When the band of the antisymmetric N-H stretch of NH2 bonded to Si (one mode per cell) at the reacting site after the step N-H* + SiMe3(NMe2) → N-SiMe3* + HNMe2 on Si(100)-2×1 saturated with one NH2 and one H per dimer (NH2 groups aligned on one side of the row) (computational cell 1.2 nm² in area) is calculated with DFT (PBEsol) (remark: not checked against measurements; the product may have lower forms), the surface-normal component of the infrared intensity per cell is 1.9 km/mol.

We ran DFT (PBEsol) on the band of the symmetric C-H stretch of CH3 bonded to Si (3 modes per cell) at the reacting site after the step N-H* + SiMe3(NMe2) → N-SiMe3* + HNMe2 on low-cristobalite SiO2(101) (NH2 coverage: 4.9 nm⁻²) (computational cell 1.6 nm² in area) (remark: not checked against measurements; one of several forms of this termination; the product may have lower forms; rough, from few k-points) and found that its sum of the two in-plane components of the infrared intensity per cell is 16 km/mol.